Calculated properties

bare Cu(111), tricarbonyl(trimethylenemethane)ruthenium adsorbed on a full inhibitor layer of trichloro(propyl)silane (bound by Si(nPr)Cl3 → SiC3H7Cl2* + Cl*; 2.0 per nm²), less one molecule per cell,, 1.48 nm² cell, gas at 10 Pa by transition-state theory on rev-vdW-DF2//r²SCAN+rVV10 (remark: not checked against measurements; with estimated vibrations) -> log10 θ_mol,eq (fractional, non-reactive) at 250 °C -8.4
clean (10-10) facet of Ru, MoO2Cl2 adsorbed on a full inhibitor layer of (dimethylamino)trimethylsilane (bound by SiMe3(NMe2) → SiC5H14N* + ½ H2; 2.2 per nm²), 0.92 nm² surface unit cell, gas-phase pressure of 10 Pa by transition-state theory on r²SCAN+rVV10 (remark: not checked against measurements; r2SCAN+rVV10's magnetism here may be an artefact; with estimated vibrations) -> log10 θ_mol,eq (fractional, non-reactive) at 400 °C 0.0
amorphous Ta2O5 with 4.7 OH per nm², tricarbonyl(trimethylenemethane)ruthenium adsorbed on a full inhibitor layer of butylphosphonic acid (bound by BuPO3H2 + OH* → PC4H10O3* + H2O; 4.7 per nm²), 1.27 nm² cell, gas at 10 Pa by transition-state theory on optB88-vdW//r²SCAN+rVV10 (remark: not checked against measurements; one patch of a glass that a learned potential made; the slab has a lower form; with estimated vibrations) -> log10 θ_mol,eq (fractional, non-reactive) at 250 °C -7.6
dried a-SiO₂ with strained, exposed Si sites and 1.4 free OH/nm², tetrakis(dimethylamido)hafnium adsorbed on a full inhibitor layer of aniline (bound by aniline → C6H6N* + H*; 1.4 per nm²), 1.45 nm² surface unit cell, gas-phase pressure of 10 Pa by transition-state theory on HSE06-D3(BJ)//r²SCAN+rVV10 (remark: not checked against measurements; one patch of a glass that a learned potential made; the slab has a lower form; with estimated vibrations) -> log10 θ_mol,eq (fractional, non-reactive) at 250 °C -1.6
distorted cubic TaN(100), bare, tetrakis(dimethylamido)hafnium adsorbed, 1.54 nm² surface unit cell, gas-phase pressure of 10 Pa by transition-state theory on r²SCAN+rVV10 (remark: not checked against measurements; a structure isn't fully relaxed; includes a rearrangement of the surface; the ideal slab's distortion is peculiar to this cell) -> log10 θ_mol,eq (fractional, non-reactive) at 250 °C 0.0
clean (110) facet of W, tetrakis(dimethylamido)hafnium adsorbed on a full inhibitor layer of (tert-butyl)(dimethylamino)dimethylsilane (bound by SiMe2(tBu)(NMe2) → SiC8H20N* + ½ H2; 2.0 per nm²), 1.48 nm² surface unit cell, gas-phase pressure of 10 Pa by transition-state theory on optB88-vdW//r²SCAN+rVV10 (remark: not checked against measurements; with estimated vibrations) -> log10 θ_mol,eq (fractional, non-reactive) at 250 °C -6.9
bare TiN(100), MoCl5 adsorbed on a full inhibitor layer of iodoethane (bound by EtI → C2H5* + I*; 1.7 per nm²), less one molecule per cell,, 1.78 nm² cell, gas at 10 Pa by transition-state theory on rev-vdW-DF2//r²SCAN+rVV10 (remark: not checked against measurements; its electronic state is in doubt; the inhibitors move aside, over an unknown barrier; with estimated vibrations) -> log10 θ_mol,eq (fractional, non-reactive) at 400 °C 0.0
β-Si₃N₄(0001) slab with surface densities of 6.0 nm⁻² for Cl and 6.0 nm⁻² for NH, bis(ethylcyclopentadienyl)ruthenium adsorbed, 1.50 nm² surface unit cell, gas-phase pressure of 10 Pa by transition-state theory on r²SCAN+rVV10 (remark: not checked against measurements) -> log10 θ_mol,eq (fractional, non-reactive) at 250 °C -8.6
clean (110) facet of Mo, (cyclopentadienyl)indium adsorbed on a full inhibitor layer of (dimethylamino)trimethylsilane (bound by SiMe3(NMe2) → SiC5H14N* + ½ H2; 2.0 per nm²), 1.54 nm² surface unit cell, gas-phase pressure of 10 Pa by transition-state theory on r²SCAN+rVV10 (remark: not checked against measurements; it binds more strongly between the inhibitors; rates may be too high at low temperature; with estimated vibrations) -> log10 θ_mol,eq (fractional, non-reactive) at 250 °C -8.9
clean (0001) facet of Co, HfCl4 adsorbed on a full inhibitor layer of butylphosphonic acid (bound by BuPO3H2 → PC4H10O3* + ½ H2; 5.4 per nm²), less one molecule per cell,, 1.47 nm² surface unit cell, gas-phase pressure of 10 Pa by transition-state theory on r²SCAN+rVV10 (remark: not checked against measurements; with estimated vibrations) -> log10 θ_mol,eq (fractional, non-reactive) at 250 °C -9.1
OH-terminated amorphous HfO₂ (6.7 OH nm⁻²), HfCl4 adsorbed on a full inhibitor layer of dichlorodimethylsilane (bound by SiMe2Cl2 + H* → SiC2H6Cl* + HCl; 3.3 per nm²), 1.19 nm² surface unit cell, gas-phase pressure of 10 Pa by transition-state theory on HSE06-D3(BJ)//r²SCAN+rVV10 (remark: not checked against measurements; one patch of a glass that a learned potential made; with estimated vibrations) -> log10 θ_mol,eq (fractional, non-reactive) at 250 °C -5.8
Si(100)-(2×1), with one OH and one H on each dimer, and every OH on the same side of the row, HfCl4 adsorbed on a full inhibitor layer of (dimethylamino)trimethylsilane (bound by SiMe3(NMe2) + H* → SiC3H9* + C2H7N; 3.4 per nm²), 1.18 nm² cell, gas at 10 Pa by transition-state theory on r²SCAN+rVV10 (remark: not checked against measurements; with estimated vibrations) -> log10 θ_mol,eq (fractional, non-reactive) at 250 °C -10.5
amorphous Al₂O₃ at an OH density of 7.2 nm⁻², with the O-Ru(C₅H₅)* product of RuCp2 + O-H* → O-Ru(C₅H₅)* + CpH, H2 adsorbed, 1.11 nm² surface unit cell, gas-phase pressure of 10 Pa by transition-state theory on r²SCAN+rVV10 (remark: not checked against measurements; a bond of the adsorbed molecule is much longer than in the gas; one patch of a glass that a learned potential made; the slab has a lower form) -> log10 θ_mol,eq (fractional, non-reactive) at 250 °C -9.3
hydroxylated monoclinic ZrO2(-111), with 4.5 bridging OH per nm², carrying the product of O-H* + Mo(NMe2)4 → O-Mo(NMe2)3* + HNMe2, H2 adsorbed, 1.33 nm² surface unit cell, gas-phase pressure of 10 Pa by transition-state theory on r²SCAN+rVV10 (remark: not checked against measurements; a bond of the adsorbed molecule is much longer than in the gas; includes a rearrangement of the surface; the precursor's own reaction is doubtful) -> log10 θ_mol,eq (fractional, non-reactive) at 250 °C -9.4
bare WC(0001) with an outermost W layer, HfCl4 adsorbed on a full inhibitor layer of aniline (bound by aniline → C6H6N* + ½ H2; 3.4 per nm²), less one molecule per cell,, 0.88 nm² surface unit cell, gas-phase pressure of 10 Pa by transition-state theory on optB88-vdW//r²SCAN+rVV10 (remark: not checked against measurements; the layer has a lower form; with estimated vibrations) -> log10 θ_mol,eq (fractional, non-reactive) at 250 °C 0.0
amorphous WO3 with 4.1 OH per nm² (a model of tungsten's native oxide), carrying the product of Ru(PhEt)(Et-chd) → Ru(PhEt)* + Et-chd, H2 adsorbed, 1.46 nm² cell, gas at 10 Pa by transition-state theory on r²SCAN+rVV10 (remark: not checked against measurements; one patch of a glass that a learned potential made; the precursor's own reaction is doubtful) -> log10 θ_mol,eq (fractional, non-reactive) at 250 °C -7.8